DFT results

r2SCAN predicts that B2Ir3La (P6/mmm, #191) has a heat of formation of -0.71 eV per atom.
VASP (r2SCAN) with the Fermi model gives 20 nm of Si with 7.5×10²⁰ cm⁻³ P on 1×10¹⁸ cm⁻³ B, after 0.0018 s at 1250 °C with 0.6 times the interstitials a dopant drive-in of 8.52 nm, a R_□ of 214 Ω/sq, a junction slope of 0.808 nm/decade and an electrically active surface concentration of 32.4 10¹⁹ cm⁻³.